Simulation summary

Task: estimate the DFT (LDA) result for a sheet of MoReSe2S2 (remark: doubtful: it includes the strain energy of another functional's geometry).
Answer: energy of mixing from MoReS4 and MoReSe4 as such sheets -3.868 meV/atom

Q: What does PET-OMAD-S (machine-learned potential) give for the (10-10) surface plane of beta-copper(I) chloride (12.9 Å thick film)?
A: The surface energy is -0.1 J/m2.

Task: estimate the DFT-PBEsol result for the (010) surface of PtNiGe2 (P21/m) (5.4 Å film).
Answer: work function 4.7 eV

Q: What does PBE+D3(BJ) give for a 2D sheet of 1T-hafnium diselenide (P-3m1, #164) (number of layers: 3)?
A: The cleavage energy is 0.5 J/m2.

Task: estimate the DFT-PBE result for a zinc dopant on a copper site in chalcopyrite copper indium sulfide (I-42d, #122) (on 1 of 8 sublattice sites).
Answer: substitution energy 0.0 eV

Q: What does DFT-PBEsol give for Ta3HfNbC5 (Cm, #8)?
A: The mean distance from Nb to its 6 nearest neighbours is 2.284 Å and the mean distance from Hf to its 6 nearest neighbours is 2.320 Å.

Q: What does DFT-PBEsol give for a neutral aluminum vacancy (site 2 of 2) in Cd3Al2SnO8 (Cm, #8) (28-atom supercell)?
A: The net spin moment of the cell is 3 μB and the largest spin moment on one atom is 0.448 μB.

Q: What does DFT-r2SCAN give for the (001) surface of In (I-43d) (3.9 Å film)?
A: The mean distance to the nearest neighbour is 3.001 Å, the distance between the film's outermost nuclei is 2.740 Å and the shortest distance between two atoms is 2.932 Å.

Task: estimate the DFT-HSE06 result for a neutral Ge vacancy (site 1 of 2) in GeSi2N4 (Pm) (42-atom cell).
Answer: calculated widest gap near the Fermi level 3.126 eV, calculated gap between filled and empty levels 0.684 eV, net spin moment of the cell 4 μB and largest spin moment on one atom 0.877 μB

Q: What does DFT-PBEsol give for BiTaTe4 (Pmn2_1, #31)?
A: The volume is 31 Å³/atom.

Task: estimate the PW91 result for the (11-20) surface plane of MgZnNF (P-6m2, #187) (3.5 Å thick film).
Answer: ionization potential 5.2 eV

Q: What does WC give for FeB-type TiSi (Pnma)?
A: The density of states within about 0.4 eV of the Fermi level is 0.425 states/eV per atom.

Task: estimate the DFT-PBE result for the (100) surface plane of PdCu5 (C2/m, #12) (19.0 Å thick film).
Answer: density of states within about 0.2 eV of the Fermi level 0.358 states/eV per atom

Task: estimate the DFT-PBE result for the (11-20) surface plane of TaNbN2 (P-6m2, #187) (7.4 Å thick film).
Answer: density of states within about 0.2 eV of the Fermi level 0.536 states/eV per atom

Task: estimate the DFT (LDA) result for MoPBr (R3m).
Answer: density of states within about 0.2 eV of the Fermi level 0.183 states/eV per atom and mean Fermi velocity 3.251 10⁵ m/s

Task: estimate the PET-MAD-S 1.6 (machine-learned potential) result for W9Ga2Si16 (P1, #1) (pair in the far arrangement).
Answer: interaction energy of the pair (negative for attraction) 0.088 eV

Task: estimate the DFT-PBEsol result for neutral antisite tantalum on the titanium sublattice (site 2 of 3) in TaTi3Si4 (Pmmm, #47) (32-atom simulation cell, with respect to the elemental phases).
Answer: formation energy 0.6 eV

Q: What does WC give for the (10-10) surface of L11 PtCu (R-3m) (6.3 Å film) (remark: doubtful: it includes the strain energy of another functional's geometry)?
A: The surface energy is 2.1 J/m2.

Q: What does DFT-PBEsol give for a tin dopant on an aluminum site in vanadium aluminum carbide MAX phase (P6_3/mmc, #194) (on 1 of 8 sublattice sites)?
A: The substitution energy is 0.5 eV.

Q: What does HSEsol give for the (100) surface of SiGe (Pmma) (5.9 Å film, hydrogen-capped)?
A: The ionization potential is 5.2 eV.

Q: What does rSCAN give for Hf substituting for La in CsCl-type LaHg (Pm-3m) (1 in 16) (remark: doubtful: it includes the strain energy of another functional's geometry)?
A: The substitution energy is 1.9 eV.

Task: estimate the rigid-ion Morse (force field) result for Sn6SiGeO16 (Immm, #71).
Answer: volume 11 Å³/atom

Q: What does DFT-PBE give for the (001) surface plane of TiGeSi (C2/c, #15) (6.5 Å thick film)?
A: The work function is 3.9 eV.

Q: What does HSE06@PBE give for the (10-10) surface plane of Cs2ClBr (R-3m, #166) (7.4 Å thick film)?
A: The electron affinity is 1.2 eV.

In the lab, InSb (F-43m) shows an ionisation energy of 4.8 eV (photoemission threshold).
Q: What does DFT-PBEsol give for the (11-20) surface plane of wurtzite indium antimonide (6.9 Å thick film)?
A: The ionization potential is 4.9 eV.

Q: What does DFT (LDA) give for the (110) surface plane of niobium phosphide (I4_1md, #109) (14.2 Å thick film)?
A: The electron affinity is 4.2 eV.

Q: What does DFT-PBEsol give for a neutral Ti-on-Si antisite (site 1 of 2) in NbTi3Si4 (Pmmm) (32-atom cell, from the pure elements) (remark: doubtful: it includes the strain energy of another functional's geometry)?
A: The formation energy is 0.5 eV.

Q: What does DFT (LDA) give for a sheet of Mo2ReS5Se (Cm) (2 layers) (remark: doubtful)?
A: The work function is 4.2 eV.

Q: What does DFT-PBE give for the (010) surface plane of CoNiB2 (Amm2, #38) (7.2 Å thick film) (remark: doubtful: it includes the strain energy of another functional's geometry)?
A: The surface energy is 2.8 J/m2.

Q: What does SevenNet-l3i5+D3(BJ) (machine-learned potential) give for BiSb3Se3Te3 (Cm, #8)?
A: The volume is 30 Å³/atom.

Task: estimate the DFT-HSE06 result for B3P2N (Cmcm, #63).
Answer: calculated band gap 0.3 eV

Q: What does DFT-PBEsol give for the (0001) surface plane of tellurium-I (9.9 Å thick film)?
A: The mean distance to the nearest neighbour is 2.805 Å and the distance between the film's outermost nuclei is 7.294 Å.